Simulation summary

BaIrO5 in P-1, (010) face, 11.6 Å film by vdW-DF-cx -> D(E) averaged from about 0.2 eV below to about 0.2 eV above E_F 0.635 states/eV per atom
Ge3Ir4La2Ti in P-4m2, neutral iridium interstitial, 30-atom cell, from the pure elements by MACE-MPA-0 (machine-learned potential) -> formation energy 2.42 eV
pyrite-type iron ditelluride in Pa-3, (001) face, 12.4 Å film by DFT-PBEsol (remark: doubtful: the gap is so narrow that the bands may be crossed or inverted) -> calculated smallest direct gap 0.042 eV
FeZn in P4/mmm, (110) face, 8.9 Å film by hybrid DFT (HSE06) (remark: doubtful: the cells may be in different spin or electronic states, so their differences needn't come from the stated change) -> work function 4.14 eV
Y2MnGa3 in P63/mmc by TM -> D(E) averaged from about 0.4 eV below to about 0.4 eV above E_F 0.686 states/eV per atom, spin polarisation of the electronic states near the Fermi level -4.73 %, largest on-site spin moment 3.304 μ_B
Nb2PdSi2 in P4/mbm by DFT-PBEsol -> bulk elastic modulus 204 GPa
GePd9Ti2 in P4/mmm, neutral germanium on the titanium site, 48-atom cell by DFT (r2SCAN) -> D(E) averaged from about 0.4 eV below to about 0.4 eV above E_F 0.335 states/eV per atom
Ge3Si3Ti10 in P-62m, aluminum at the silicon position, 1 in 6 by DFT (r2SCAN) -> cell length a 7.513 Å, cell parameter along the c axis 5.170 Å, mean dopant–neighbour distance over the 11 closest atoms 2.765 Å, atomic volume change ΔΩ/Ω_0 0.799 %
Y2Al3Si2 in C2/m, Ta substituting for Y, 1 in 8 by DFT (r2SCAN) -> D(E) averaged from about 0.4 eV below to about 0.4 eV above E_F 0.269 states/eV per atom
BaCaMg in I4mm, neutral barium vacancy defect, 27-atom cell by r2SCAN+rVV10 -> D(E) averaged from about 0.4 eV below to about 0.4 eV above E_F 1.032 states/eV per atom
HfS2SeTaTe, ultrathin sheet by WC -> D(E) averaged from about 0.4 eV below to about 0.4 eV above E_F 0.401 states/eV per atom
RuSc2Zn2 in I4/mmm, (101) face, 12.6 Å film by DFT (r2SCAN) -> average distance from each atom to its closest neighbor 2.628 Å, slab thickness between the outermost nuclei 12.08 Å, minimum interatomic distance 2.493 Å
S2Se4TiZr2 in P3m1, neutral selenium vacancy defect (site 2 of 4), 36-atom cell, from the pure elements by PET-MAD-S 1.6+D3(BJ) (machine-learned potential) -> formation energy 3.30 eV
Mg2O8Si3 in C2/m, (110) face, 14.2 Å film by HISS -> electron affinity 2.00 eV
Hf2N3V in P-3m1, neutral nitrogen vacancy defect (next to 6 Hf), 24-atom cell, from the pure elements by hybrid DFT (HSE06) (remark: doubtful: it includes the strain energy of another functional's geometry) -> formation energy 0.20 eV
CoSn2 in I4/mcm, Pt substituting for Sn, 1 in 16 by optB88-vdW -> D(E) averaged from about 0.4 eV below to about 0.4 eV above E_F 0.703 states/eV per atom